Simulation summary

clean MgO(100) surface, surface Mg atom (bonded to 5 O, and to Cl of the adsorbate; 0.1 Å above the adsorbate-free surface's top heavy atom; one of 4 alike) beside intact adsorbed ZrCl4, adsorbed at an areal density of 0.71/nm² | r2SCAN+rVV10 (remark: a bond of the surface opens) | shortest bond length Mg-O: 1.99 Å | longest bond length Mg-O: 2.30 Å | bond length Mg-Cl (to the adsorbate): 2.73 Å